Calculated properties

Crystal; Space group; Case; Method; Shortest Ti-N distance (among the unstrained crystal's neighbours, at the highest stress) [Å]; Longest Ti-N distance (among the unstrained crystal's neighbours, at the highest stress) [Å]
cubic TiN (titanium nitride); Fm-3m, #225; shear plane (001), shear direction [110], remaining stresses zero; r²SCAN; 2.08; 2.29